BiThLaTe in P4/nmm
functional: r2SCAN
mass density: 9.52 g/cc
formation energy with respect to competing phases: 138 meV atom⁻¹
cohesion energy: 4.77 eV/atom
density of states at the Fermi energy: 0.48 per eV per atom

InGeF6 in R-3
functional: r2SCAN+rVV10
mass density: 4.67 g/cc
formation energy with respect to competing phases: 132 meV atom⁻¹
cohesion energy: 4.04 eV/atom
density of states at the Fermi energy: 0.10 per eV per atom

RuSc6Se2 in P-62m
functional: PBEsol
mass density: 5.05 g/cc
formation energy with respect to competing phases: 43 meV atom⁻¹
density of states at the Fermi energy: 0.90 per eV per atom

Be8GeSi2As2Se7 in Pmn21
functional: r2SCAN
mass density: 4.16 g/cc
formation energy with respect to competing phases: 26 meV atom⁻¹
cohesion energy: 4.04 eV/atom

V3TaO10 in P1
functional: r2SCAN+U
mass density: 5.45 g/cc
formation energy with respect to competing phases: 67 meV atom⁻¹

Bi2O2Te in I4/mmm
functional: r2SCAN+rVV10
mass density: 9.58 g/cc
formation energy with respect to competing phases: -32 meV atom⁻¹
cohesion energy: 3.68 eV/atom

Zr4ScB4C3 in P-3m1
functional: r2SCAN
mass density: 5.79 g/cc
formation energy with respect to competing phases: 78 meV atom⁻¹
cohesion energy: 7.12 eV/atom
density of states at the Fermi energy: 0.14 per eV per atom

InGeSbTe4 in Pnma
functional: r2SCAN
mass density: 5.89 g/cc
formation energy with respect to competing phases: 55 meV atom⁻¹
cohesion energy: 2.73 eV/atom
experimental value: InGeSbTe4 (trigonal): density = 6.4722 g/cm³ (X-ray density from lattice parameters)

RhSbO4 in I4_1md
functional: r2SCAN
mass density: 7.15 g/cc
formation energy with respect to competing phases: -43 meV atom⁻¹
cohesion energy: 4.53 eV/atom

PbNi2Dy2 in P4/mbm
functional: PBEsol
mass density: 11.07 g/cc
density of states at the Fermi energy: 0.66 per eV per atom

Cs2Nd2SeO6TeI4 in Pm
functional: HSE06
mass density: 4.88 g/cc
formation energy with respect to competing phases: 75 meV atom⁻¹

NbTa3N4 in P-6m2
functional: r2SCAN
mass density: 13.30 g/cc
formation energy with respect to competing phases: 18 meV atom⁻¹
cohesion energy: 7.49 eV/atom
density of states at the Fermi energy: 0.03 per eV per atom